- CaAg2CrF8 in P2/m: r2SCAN+U net magnetization 0.2 μ_B/atom
- AgCr(SO4)2 in C2/m: r2SCAN+U net magnetization 0.0 μ_B/atom
- Rb3K3CrI8 in C2/m: r2SCAN+U+rVV10 net magnetization 0.3 μ_B/atom
- Li6Rh2O7 in P-1: r²SCAN net magnetization 0.1 μ_B/atom
- Sc3GeN in P4/mbm: r²SCAN net magnetization 0.2 μ_B/atom
- Li3Pa3HfSe8 in R-3m: r²SCAN net magnetization 0.0 μ_B/atom
- Bi2MgMnO6 in P21/c: r2SCAN+U net magnetization 0.0 μ_B/atom
- Zr3Ti2Rh3 in Immm: r²SCAN net magnetization 0.1 μ_B/atom
- Co2VS3 in P2_1/m: r2SCAN+rVV10 net magnetization 0.0 μ_B/atom
- NiAu6 in C2/m: r²SCAN net magnetization 0.0 μ_B/atom
- Cu3ScO6 in Cmmm: r²SCAN net magnetization 0.0 μ_B/atom
- Ta4FeNi in I422: r²SCAN net magnetization 0.0 μ_B/atom
- KCe2AgSe4 in Cmcm: r2SCAN+rVV10 net magnetization 0.0 μ_B/atom
- CeNiNpS4 in P2_1/m: r²SCAN net magnetization 0.0 μ_B/atom
- Ti3Pd2In3 in Immm: r²SCAN net magnetization 0.0 μ_B/atom
- AgSeO3 in C2/m: r2SCAN+rVV10 net magnetization 0.0 μ_B/atom
- CsCuCl3 in P6122: r2SCAN+U+rVV10 net magnetization 0.0 μ_B/atom
- CrFe7 in Fm-3m: r²SCAN net magnetization 1.9 μ_B/atom
- Sc3Fe in Immm: r²SCAN net magnetization 0.0 μ_B/atom
- YZrCo4 in F-43m: r²SCAN net magnetization 0.6 μ_B/atom
- Ba2Sr2Ca in Immm: r²SCAN net magnetization 0.0 μ_B/atom
- Cd2RuF8 in C2/m: r²SCAN net magnetization 0.0 μ_B/atom
- UHCl6 in P-1: r2SCAN+rVV10 net magnetization 0.1 μ_B/atom
- Ni5Ir4Ga4 in I4/m: r²SCAN net magnetization 0.2 μ_B/atom